triclinic Ag$_2$Mo$_2$O$_7$ | r2SCAN | energy of cohesion 4.95 eV/atom
Pb$_3$Bi(PO$_4$)$_3$ (space group Cc) | r2SCAN | energy of cohesion 4.95 eV/atom
Cs3Sb2I9 (space group P-3m1) | r2SCAN | energy of cohesion 2.36 eV/atom
Hf$_2$Au (space group I4/mmm) | r2SCAN+rVV10 | energy of cohesion 6.19 eV/atom
gillespite (BaFeSi$_4$O$_{10}$) | r2SCAN+rVV10 | energy of cohesion 6.35 eV/atom
brownmillerite Ca$_2$Fe$_2$O$_5$ | r2SCAN | energy of cohesion 5.50 eV/atom
hexagonal YAlO3 (space group P63/mmc) | r2SCAN+rVV10 | energy of cohesion 6.91 eV/atom
defect chalcopyrite HgIn$_2$Se$_4$ | r2SCAN | energy of cohesion 2.79 eV/atom
wurtzite BeO (space group P6$_3$mc) | r2SCAN+rVV10 | energy of cohesion 6.39 eV/atom [lab value: cohesive energy 1172 kJ/mol, or 6.073 eV per atom (heats of formation)]
β-Ag$_2$Te (space group P2$_1$/c) | r2SCAN | energy of cohesion 2.76 eV/atom [lab value: cohesive energy 2.82 eV per atom (heats of formation)]
beta-GeS$_2$ | r2SCAN+rVV10 | energy of cohesion 3.80 eV/atom [lab value: GeS2 (phase not stated): cohesive energy 3.63 eV per atom (heats of formation)]
YbCl$_2$ (space group Pbca) | r2SCAN | energy of cohesion 4.14 eV/atom
Sc$_5$Si$_3$ (space group P6$_3$/mcm) | r2SCAN | energy of cohesion 5.07 eV/atom
AuCu3-type LuPt$_3$ | r2SCAN | energy of cohesion 6.43 eV/atom
CdCl2-type MnCl$_2$ | r2SCAN | energy of cohesion 3.55 eV/atom [lab value: cohesive energy 240.4 kcal/mol]
fluorite-type SrCl$_2$ | r2SCAN | energy of cohesion 4.32 eV/atom [lab value: cohesive energy 4.23 eV per atom (heats of formation)]
BiCuOSe (space group P4/nmm) | r2SCAN | energy of cohesion 3.61 eV/atom
hexagonal MgB$_2$ | r2SCAN | energy of cohesion 4.88 eV/atom [lab value: cohesive energy 323.3 kcal/mol (derived from formation enthalpy at 298 K)]
Cr2AlC MAX phase (space group P63/mmc) | r2SCAN | energy of cohesion 4.68 eV/atom
InPS4 (space group I-4) | r2SCAN | energy of cohesion 3.41 eV/atom
monoclinic HfO2 (space group P21/c) | r2SCAN | energy of cohesion 7.82 eV/atom [lab value: cohesive energy 7.6959 eV per atom (monoclinic, 0 K)]
BiO(IO3) (space group Pca21) | r2SCAN | energy of cohesion 3.27 eV/atom
Cu4O3 (space group I41/amd) | r2SCAN | energy of cohesion 4.08 eV/atom
α-Bi$_2$O$_3$ (space group P2$_1$/c) | r2SCAN | energy of cohesion 3.87 eV/atom [lab value: cohesive energy 1735.6 kJ/mol (298.15 K, enthalpy of atomisation at 298 K)]